formula	symmetry	case	theory	remark	classical barrier for hole capture at charge state -1 (configuration-coordinate diagram) [eV]
monoclinic HfO2	P2_1/c	Hf-site Ir (IrHf), N↑ − N↓ equivalent to 1 μB at q = 0 and 0 μB at q = -1	HSE06	the host also self-traps holes; from an extrapolated curve; such barriers missed their lab check, and real ones can be far lower	1.00